AM05 run on sodium ruthenium fluoride (NaRuF6) (space group R-3) (remark: without LO-TO splitting) finished: maximum zone-center phonon frequency (no LO-TO splitting) = 642 cm⁻¹
DFT-HSE06 run on InAl3AsSb3 (space group Cm) finished: unit cell dimension a = 14.37 angstrom, length of lattice vector b = 4.339 angstrom, lattice parameter c = 7.527 angstrom, crystal density = 4.570 g/cc, mean nearest-neighbor separation = 2.599 angstrom, angle between the a and c axes of the conventional cell = 100.0 degrees
DFT-PBEsol run on Mg3Cu6Al2Ga intermetallic (space group C2/m) finished: mean interatomic distance between gallium and its 12 nearest neighbouring atoms = 2.723 angstrom, mean interatomic distance between aluminum and its 12 nearest neighbouring atoms = 2.734 angstrom
DFT-PBEsol run on Rb2Zn2AsSb (space group P-6m2) finished: V/N = 30.5 A^3/atom
MACE-MPA-0 (machine-learned potential) run on V3CN2 (space group Amm2) finished: frequency of the lowest Γ-point optical mode (negative values denote imaginary frequencies) = 32.87 cm⁻¹
rVV10 run on Na2ScO6Br (space group R-3) finished: V/N = 11.4 A^3/atom
DFT-r2SCAN run on SrAg5 intermetallic (space group F-43m) finished: N(E) within ~0.4 eV of E_F = 0.426 states/eV per atom
r2SCAN+D3(BJ) run on InGaSe2I2 (space group Cm), +0.75% biaxial strain in the (010) plane finished: E_strained − E_unstrained = 0.343 meV/atom, direction-averaged in-plane stress σ_ip (positive for tension) = 0.209 GPa
DFT-HSE06 run on Ru2Pt intermetallic (space group C2/c) finished: theoretical E_gap = 0.00 eV
DFT-PBEsol run on Ti3Ge2Si4 (space group C222) finished: Θ_D (elastic) = 641.5 K
BEEF-vdW run on W2CuAl intermetallic (space group Pmmm), at the lattice parameters of Ti2CuAl finished: N(E) within ~0.2 eV of E_F = 0.665 states/eV per atom, average Fermi velocity = 4.171 10⁵ m/s
DFT-PBEsol run on Nb2TiSiC4 (space group P3m1), +0.8% uniaxial strain along [11-20] finished: frequency of the lowest Γ-point optical mode (negative values denote imaginary frequencies) = 87.60 cm⁻¹
DFT-r2SCAN run on cadmium indium nitride (Cd2InN) (space group R-3m), at the lattice parameters of Mg2InN finished: N(E) within ~0.2 eV of E_F = 0.380 states/eV per atom, average Fermi velocity = 4.714 10⁵ m/s, Drude ħω_p (rms average over x, y and z) = 5.175 eV, intraband plasma frequency ω_p (E ∥ ab) = 5.869 eV, orientation-averaged ρλ product = 15.25 10⁻¹⁶ Ω m², product of resistivity and electron mean free path in the ab plane = 12.34 10⁻¹⁶ Ω m²
DFT-HSE06 run on Ba2N2H (space group C2/c) (remark: doubtful: the k-mesh, or the interpolation on it, may be too coarse) finished: N(E) within ~0.2 eV of E_F = 0.141 states/eV per atom
DFT-HSE06 run on Na3H2F (space group I4/mmm) finished: theoretical E_gap = 5.10 eV
DFT (LDA) run on La2MgZnN (space group P4/mmm) finished: theoretical E_gap = 0.00 eV
DFT-r2SCAN run on MgCd3S4 (space group R3m), -4.5% biaxial strain in the (10-10) plane finished: E_strained − E_unstrained = 25.53 meV/atom, direction-averaged in-plane stress σ_ip (positive for tension) = -3.632 GPa
DFT-PBEsol run on V2CrMoPt8 (space group Fmmm) (remark: not the ground state) finished: net magnetic moment μ = 0.10 μB per atom
DFT-HSE06 run on barium ruthenium arsenide (BaRuAs) (space group P4/nmm) finished: elastic modulus C33 = 31.38 GPa, elastic modulus C44 = 5.49 GPa, Poisson's ratio (Voigt–Reuss–Hill average) = 0.249
DFT-HSE06 run on lithium magnesium aluminum oxide (LiMg2AlO4) (space group I-42m) finished: theoretical E_g^dir = 6.122 eV
DFT-PBEsol run on ZnPbHgSnS4 (space group Pmm2) finished: highest Gamma-point phonon wavenumber of the calculated cell = 253.7 cm⁻¹
DFT-r2SCAN run on magnesium nickel oxide (Mg2NiO3) (space group Immm), ε_[100] = -1.5%, uniaxial finished: net magnetic moment μ = 0.00 μB per atom
SCAN run on B19 WIr, (100) in-plane biaxial strain of +1.5% finished: N(E) within ~0.2 eV of E_F = 0.593 states/eV per atom, average Fermi velocity = 5.790 10⁵ m/s, E_strained − E_unstrained = 14.41 meV/atom, direction-averaged in-plane stress σ_ip (positive for tension) = 10.61 GPa
BEEF-vdW run on RbKCaH4 (space group I4mm) finished: frequency of the lowest Γ-point optical mode (negative values denote imaginary frequencies) = 66.85 cm⁻¹